Calculated properties

polar orthorhombic (Pca21) Hf0.5Zr0.5O2 with Ge on 18.8% of the cation sites, stress-free, one quasi-random Hf13Zr13Ge6O64 cell, single domain, axis 1 the long one and 3 along the polarization as counted from fluorite | LDA (remark: not checked against measurements) | C44: 70 GPa | C55: 39 GPa | C66: 90 GPa
Al–Sc co-doped polar o-phase ZrO2 (Pca2_1) with Al on 3.12% and Sc on 3.12% of cation sites, compensated by vacancies on 1.56% of O sites, zero stress, single Zr30AlScO63 SQS, single domain, axis 1 ∥ long axis, axis 3 ∥ P (fluorite reference) | HSE06 (remark: not checked against measurements) | C44: 74 GPa | C55: 64 GPa | C66: 101 GPa
polar orthorhombic (Pca21) ZrO2 with Lu on 6.25% of the cation sites and compensating vacancies on 1.56% of the O sites, (001) film at 0% biaxial strain, one quasi-random Zr30Lu2O63 cell, single domain, axis 1 the long one and 3 along the polarization as counted from fluorite | PBEsol (remark: not checked against measurements) | C44: 76 GPa | C55: 75 GPa | C66: 108 GPa
polar Pca2₁ ZrO2 containing Mn on 3.12% of cation sites together with compensating O-site vacancies on 1.56% of O sites, zero stress, single Zr31MnO63 SQS, single domain, axis 1 ∥ long axis, axis 3 ∥ P (fluorite reference) | r²SCAN (remark: not checked against measurements) | C44: 79 GPa | C55: 75 GPa | C66: 110 GPa
polar Pca2₁ HfO2 containing Y on 6.25% of cation sites together with compensating O-site vacancies on 1.56% of O sites, (111) film with εxx = εyy = +2% in the film plane, one quasirandom Hf30Y2O63 supercell, monodomain, index 1 for the long axis, index 3 for the polarization direction relative to fluorite | r2SCAN+rVV10 (remark: not checked against measurements) | C44: 83 GPa | C55: 62 GPa | C66: 106 GPa
Al–Ti co-doped polar o-phase ZrO2 (Pca2_1) with Al on 12.5% and Ti on 6.25% of cation sites, compensated by vacancies on 3.12% of O sites, zero stress, single Zr26Al4Ti2O62 SQS, single domain, axis 1 ∥ long axis, axis 3 ∥ P (fluorite reference) | r2SCAN+rVV10 (remark: not checked against measurements) | C44: 69 GPa | C55: 48 GPa | C66: 80 GPa
polar Pca2₁ Hf0.5Zr0.5O2 containing Bi on 18.8% of cation sites together with compensating O-site vacancies on 4.69% of O sites, zero stress, single Hf13Zr13Bi6O61 SQS, single domain, axis 1 ∥ long axis, axis 3 ∥ P (fluorite reference) | PBEsol (remark: not checked against measurements; the polar phase is strongly distorted) | C44: 59 GPa | C55: 56 GPa | C66: 62 GPa
polar orthorhombic (Pca21) Hf0.5Zr0.5O2 with Ce on 3.12% of the cation sites, zero stress, single Zr16Hf15CeO64 SQS, single domain, axis 1 ∥ long axis, axis 3 ∥ P (fluorite reference) | r²SCAN (remark: not checked against measurements) | C44: 90 GPa | C55: 86 GPa | C66: 125 GPa
o-ZrO2 (Pca2₁, polar) with 1.56% of O sites vacant and uncompensated, cell and ions relaxed to zero stress, Zr32O63 cell, single-domain state, 1 along the long axis, 3 along P measured from the fluorite phase | r²SCAN (remark: not checked against measurements) | C44: 86 GPa | C55: 84 GPa | C66: 122 GPa
polar Pca2₁ HfO2 containing Ba on 3.12% of cation sites together with compensating O-site vacancies on 1.56% of O sites, (001) film with εxx = εyy = -2% in the film plane, one quasirandom Hf31BaO63 supercell, monodomain, index 1 for the long axis, index 3 for the polarization direction relative to fluorite | r2SCAN+rVV10 (remark: not checked against measurements) | C44: 100 GPa | C55: 103 GPa | C66: 144 GPa
polar Pca2₁ Hf0.5Zr0.5O2 containing Sc on 12.5% of cation sites together with compensating O-site vacancies on 3.12% of O sites, zero stress, single Hf14Zr14Sc4O62 SQS, single domain, axis 1 ∥ long axis, axis 3 ∥ P (fluorite reference) | r²SCAN (remark: not checked against measurements) | C44: 69 GPa | C55: 55 GPa | C66: 90 GPa
polar orthorhombic (Pca21) Hf0.5Zr0.5O2 with In on 3.12% of the cation sites and Ta on 3.12% of the cation sites, stress-free, one quasi-random Hf15Zr15InTaO64 cell, single domain, axis 1 the long one and 3 along the polarization as counted from fluorite | LDA (remark: not checked against measurements) | C44: 90 GPa | C55: 96 GPa | C66: 135 GPa
polar orthorhombic (Pca21) Hf0.5Zr0.5O2 with Ge on 6.25% of the cation sites, (111) film at 0% biaxial strain, one quasi-random Hf15Zr15Ge2O64 cell, single domain, axis 1 the long one and 3 along the polarization as counted from fluorite | r2SCAN+rVV10 (remark: not checked against measurements) | C44: 86 GPa | C55: 70 GPa | C66: 112 GPa
polar orthorhombic (Pca21) ZrO2 with Yb on 6.25% of the cation sites and compensating vacancies on 1.56% of the O sites, stress-free, one quasi-random Zr30Yb2O63 cell, single domain, axis 1 the long one and 3 along the polarization as counted from fluorite | r2SCAN+rVV10 (remark: not checked against measurements) | C44: 82 GPa | C55: 78 GPa | C66: 112 GPa
polar Pca2₁ Hf0.5Zr0.5O2 containing Be on 3.12% of cation sites together with compensating O-site vacancies on 1.56% of O sites, (111) film with εxx = εyy = 0% in the film plane, one quasirandom Zr16Hf15BeO63 supercell, monodomain, index 1 for the long axis, index 3 for the polarization direction relative to fluorite | PBEsol (remark: not checked against measurements) | C44: 80 GPa | C55: 76 GPa | C66: 110 GPa
polar Pca2₁ HfO2 containing Sc on 6.25% of cation sites together with compensating O-site vacancies on 1.56% of O sites, (111) film with εxx = εyy = +2% in the film plane, one quasirandom Hf30Sc2O63 supercell, monodomain, index 1 for the long axis, index 3 for the polarization direction relative to fluorite | PBEsol (remark: not checked against measurements) | C44: 77 GPa | C55: 63 GPa | C66: 103 GPa